Calculations on O substituting for P in zinc blende boron phosphide in No. 216 (charge +1) with PBEsol yield a distance from O to B (the 3 nearest B) of 1.65 Å, a stretching force constant between O and B (the 3 nearest B) of 1.7 eV/Å², a distance from O to B (the 4th nearest B) of 2.64 Å and a stretching force constant between O and B (the 4th nearest B) of -1.8 eV/Å².